DFT results

HfMoSn2Se8 (space group C2/m) (-2.25% biaxial strain in the (010) plane, other dimensions held) was studied in rev-vdW-DF2, where its theoretical band gap equals 0.0 eV.

Within rev-vdW-DF2, AlInO₃ (space group R3c, No. 161) (biaxial ε_∥ = -1.5%, (0001) plane) is found to have a theoretical band gap of 2.6 eV.

Within PBEsol, NiCo₄RuTi₄ (space group P4/mmm, No. 123) (biaxial ε_∥ = -0.75%, (001) plane) is found to have a theoretical band gap of 0.0 eV.

Within HLE17, In2S2Te (space group R3m) (-1.5% uniaxial strain along [0001]) is found to have a theoretical band gap of 0.0 eV.